{"compound": "Na5RuO4", "space_group": "C2/m", "method": "HSE06", "calculated least direct gap [eV]": 3.32}
{"compound": "Li₂GaAlTe₄", "space_group": "I4̄, no. 82", "method": "r2SCAN+rVV10", "bulk modulus [GPa]": 32}
{"compound": "Sb₃Te₇", "space_group": "C2, no. 5", "method": "r2SCAN+rVV10", "density [g/cm³]": 6.39, "energy above competing phases [meV/atom]": 17, "cohesive energy [eV/atom]": 2.67, "states at Fermi level [per eV per atom]": 0.03}
{"compound": "Fe₂Ir₃", "space_group": "R3̄m, no. 166", "method": "r²SCAN", "magnetic moment [μB per atom]": 0.00}
{"compound": "LiCrN2", "space_group": "I-42d", "method": "r²SCAN", "density [g/cm³]": 3.28, "energy above competing phases [meV/atom]": 135}
{"compound": "Cu₄Ti₃O₈", "space_group": "R3̄m, no. 166", "system": "(112̄0) slab", "method": "r²SCAN", "remark": "may be polar", "surface energy [J/m²]": 0.89}
{"compound": "LuMnC2", "space_group": "P63/mmc", "method": "PBEsol", "volume [Å³ per atom]": 10.8}
{"compound": "RuSnSi₂As₅", "space_group": "P1̄, no. 2", "method": "r2SCAN+rVV10", "formation energy [eV per atom]": -0.09}
{"compound": "HgZn₃Se₃S", "space_group": "Cm, no. 8", "system": "(010) slab", "method": "r2SCAN+rVV10", "surface energy [J/m²]": 0.84}
{"compound": "Ti7Ge", "space_group": "Fm-3m", "method": "r²SCAN", "density [g/cm³]": 5.10, "energy above competing phases [meV/atom]": 123, "cohesive energy [eV/atom]": 4.71, "states at Fermi level [per eV per atom]": 1.39}
{"compound": "Cr7MnSi16", "space_group": "P4/mmm", "system": "(201) surface", "method": "r²SCAN", "surface energy [J/m²]": 2.23}
{"compound": "MnFe₃Al", "space_group": "P2₁/c, no. 14", "method": "r²SCAN", "shear modulus [GPa]": 69, "Young's modulus [GPa]": 174}